DFT results

crystal  case  method  remark  result
β-Si₃N₄(0001) surface with 6.0 NH₂ and 6.0 NH groups per nm²  surface N atom (bonded to H and Si, and to Zr of the adsorbate; accepting an H bond from N; 0.1 Å above the adsorbate-free surface's top heavy atom) beside the adsorbed product of the step N-Zr(NMe2)3* + NH3 → N-Zr(NH2)(NMe2)2* + HNMe2 (earlier: Zr(NMe2)4 binds at N-H and loses NMe2 as HNMe2), at a coverage of 0.67/nm²  PBEsol ΔSCF on r²SCAN+rVV10 geometries  its lab check passed, but had no case like this; the product may have lower forms  core-level N 1s binding energy (from the vacuum level of the adsorbate-free surface, calibrated to one measured line) 400.29 eV; core-level N 1s binding-energy shift (relative to the substrate's own line) -0.26 eV
(101) face of alpha-cristobalite SiO₂ carrying 4.9 hydroxyls per square nanometre as single silanols  N atom (in C11H24N3Zr; bonded to H, 2 C and Zr; donating an H bond to O) of reacted ZrCp(NMe2)3 (turned into C11H24N3Zr (with H from the slab, on O)), at a coverage of 0.61/nm²  HSE06 ΔSCF on r²SCAN+rVV10 geometries  its lab check passed, but had no case like this; other products may be lower  core-level N 1s binding energy (from the vacuum level of the adsorbate-free surface, calibrated to one measured line) 405.43 eV